- LuAuAl (P31m): GGA-PBEsol density of states within about 0.4 eV of the Fermi level 0.489 states/eV per atom
- titanium telluride (Ti₅Te₄) (I4/m), Ta(Ti) (12-fold site), 1/15 substitution: HSE density of states within about 0.4 eV of the Fermi level 0.537 states/eV per atom
- Y5C (R-3m): r²SCAN density of states within about 0.4 eV of the Fermi level 1.148 states/eV per atom
- magnesium titanium nitride (MgTi₅N₆) (C2/m), Mo(Ti) (site 3 of 3), 1/15 substitution: GGA-PBEsol density of states within about 0.4 eV of the Fermi level 0.307 states/eV per atom
- B2 VRu (Pm-3m), Mn(V), Mn doping level: 6.25%: GGA-PBEsol density of states within about 0.4 eV of the Fermi level 1.362 states/eV per atom, spin polarisation near the Fermi level -1.35 %, net spin moment of the cell 4.186 μB, largest spin moment on one atom 3.327 μB
- molybdenum gallium carbide (Mo₂GaC) (R3m), F(C), 1/7 substitution: DFT-LDA density of states within about 0.4 eV of the Fermi level 0.559 states/eV per atom
- Zr3AlC2 MAX phase (P63/mmc), Cd substituting for Zr (6-fold site), 1 in 18: vdW-DF3-opt1 density of states within about 0.4 eV of the Fermi level 0.347 states/eV per atom
- palladium silver fluoride (PdAgF₄) (P2₁/c), Pd(Ag)×, calculated in a cell of 24 atoms: r2SCAN+SOC density of states within about 0.4 eV of the Fermi level 0.381 states/eV per atom